Simulation summary

compound, symmetry, system, theory, cell volume per atom [A^3/atom]
Si4CSn3, R3m, at 1 GPa, DFT (r2SCAN), 22.7
Ba2SrRuS6, I4/m, at 3 GPa, PET-OMat-S (machine-learned potential), 24.1